Simulation summary

SnSi3Te4 (R3m) was studied in Meep, on r²SCAN+rVV10 with the gap of HSE06, where its wire-grid polarizer extinction ratio at 248 nm equals 20.9 dB and its wire-grid transmittance T at λ = 248 nm equals 46 %.

Fe₅Ge₂B (I4/mcm, tetragonal) was studied in r2SCAN meta-GGA, where its volume per atom equals 11.3 A^3/atom.

VMnCoGa (P-43m) was studied in r²SCAN+DMFT at 600 K with a fixed double counting, where its relative resistivity variation (assumed scattering rate 1/τ → 0.1/τ) equals 75 %.

Within perturbation theory (r²SCAN), pyroxene-type BiGaO₃ is found to have a clamped-ion permittivity ε∞ used for AMSET transport calculations of 4.8.

Mg₂Te₃O₈ (C2/c, monoclinic) (wavelength: 248, thickness: 2000, diameter: 80, bias: 5, gap: HSE06, bands: semilocal, shift: 0.3) was studied in AMSET (on r²SCAN's bands) (remark: with an input set by hand), where its electron mobility in the photodiode equals 4.2 cm² V⁻¹ s⁻¹ and its hole mobility in the photodiode equals 6.5 cm² V⁻¹ s⁻¹.

La₂GeSi₂ (Cmcm, orthorhombic) was studied in r²SCAN, from the optical spectrum, where its Drude plasma frequency equals 3.36 eV.

Zr(SO4)2 (Pnma) was studied in DD-RSH-CAM with spin-orbit coupling, where its theoretical electronic band gap equals 7.60 eV.

Ti5NbC3 (C2/m) was studied in r2SCAN meta-GGA, where its volume per atom equals 13.4 A^3/atom.

The (10-2) surface plane of CaCu₄P₂ (P2₁/c, monoclinic) was studied in r2SCAN meta-GGA, where its γ_surf equals 0.95 J/m².

Within r²SCAN, harmonic, Ba(BF₄)F (Pmn2₁, orthorhombic) is found to have a frequency of the lowest-lying optic mode at the Brillouin-zone centre (r²SCAN, imaginary taken as negative) of -14 1/cm, a largest vibrational wavenumber at the Brillouin-zone centre (r2SCAN, LO shift omitted) of 1167 1/cm, a lowest wavenumber of the cell-doubling phonons calculated with r2SCAN (negative if imaginary) of 19 1/cm and a highest phonon frequency calculated with r2SCAN of 1246 1/cm.

Within r2SCAN meta-GGA, TaMoBeB (Amm2, orthorhombic) is found to have a net magnetization of 0.00 μB per atom.

Within r²SCAN+rVV10, L12 AgAu₃ is found to have a signed spin polarisation of the current (majority +, minority −) of 0.00 %, an rms group velocity of electrons at the Fermi energy of 13.40 10⁵ m/s, a minimum plasma frequency over all directions of 8.48 eV, a resistivity scaling figure of merit ρ0 × λ of 9.6 10⁻¹⁶ Ω m², a ρ × λ (best axis) of 9.6 10⁻¹⁶ Ω m² and a ρλ along the worst axis of 9.6 10⁻¹⁶ Ω m².

Within r²SCANh, CuAlGeSe4 (I-4) is found to have a formation energy per atom of -0.61 eV/atom.

NaMn₂(PO₄)(P₂O₇) (C2/c, monoclinic) was studied in r2SCAN meta-GGA, where its formation energy per atom equals -2.32 eV/atom.

WSb₁₄O₂₄ (P1, triclinic) was studied in r²SCANh, where its net magnetization equals 0.00 μB per atom.

LaYO₂(O₂) (Cm, monoclinic) was studied in DD-RSH-CAM with spin-orbit coupling, where its theoretical difference between the lowest direct and fundamental band gaps (E_dir − Eg) in DD-RSH-CAM equals 0.00 eV.

Within linear response in r²SCAN, YCBr (C2/m, monoclinic) is found to have an electron-phonon mass enhancement parameter λ of 0.72.

BaPdGa (P2₁3, cubic) was studied in r²SCAN, from the optical spectrum, where its Drude plasma frequency equals 3.07 eV.

FeB-type hafnium monosilicide was studied in r²SCAN+rVV10, where its intermediate-to-maximum principal plasma frequency ratio equals 0.96, its flat-surface absorptance averaged over the solar spectrum equals 45 %, its luminous transmittance in daylight (10 nm film) equals 26 %, its plasmonic figure of merit −ε′/ε″ at 633 nm equals 0.00, its 633 nm reflectivity equals 54 % and its polarization contrast in reflectance at 633 nm equals 0 points.

InSbS (Pnma, orthorhombic) was studied in HSE06+D3 (remark: relaxed again to a volume 9% smaller than its try's, with a line 90% as strong at 193 cm⁻¹), where its ω of the strongest Raman mode in HSE06 equals 175 1/cm.

Within r²SCAN+rVV10, beta-cadmium diphosphide is found to have a modulus of rigidity of 29 GPa and a modulus of elasticity of 77 GPa.

Mg₄TeSe₂S (I-42m, tetragonal) (temperature: 300, mass of: Mg, mass: 65.4) was studied in Boltzmann equation in r²SCAN, with Mg's mass set to 65.4, where its orientation-averaged phonon thermal conductivity at 300 K from the Boltzmann transport equation using r²SCAN and a modified mass for one element equals 8.82 W/m-K, its lattice thermal conductivity along the most conductive direction at 300 K (BTE, r2SCAN, atomic mass of one element changed) equals 8.89 W/m-K, its lattice thermal conductivity along the least conductive direction at 300 K (BTE, r2SCAN, one element's atomic mass modified) equals 8.66 W/m-K, its κ_lat anisotropy ratio (max/min) at 300 K from the r2SCAN phonon BTE with mass substitution on a single element equals 1.03, its isotopically pure average lattice thermal conductivity at 300 K (r2SCAN, BTE, one element's mass changed) equals 9.22 W/m-K and its mean relative phonon linewidth at 300 K (BTE, r2SCAN, one element's mass changed) equals 0.95 %.

Tb₃Dy₂Te₆ (C2/m, monoclinic) was studied in r²SCAN+rVV10, harmonic, where its lowest wavenumber of the cell-doubling phonons calculated with r2SCAN (negative if imaginary) equals 35 1/cm, its largest vibrational wavenumber at the Brillouin-zone centre (r2SCAN, LO shift omitted) equals 158 1/cm, its frequency of the lowest-lying optic mode at the Brillouin-zone centre (r²SCAN, imaginary taken as negative) equals 52 1/cm, its average phonon frequency (r2SCAN) equals 104 1/cm, its E_ZPE (r2SCAN) equals 19.3 meV per atom and its edge wavenumber ratio ν_high/ν_low for the first gap in the r2SCAN lattice vibration spectrum (1 in the absence of a gap) equals 1.1.

Within r²SCAN+rVV10, the (110) surface of CsAsOF4 (P21/c) is found to have a γ_surf of 0.26 J/m².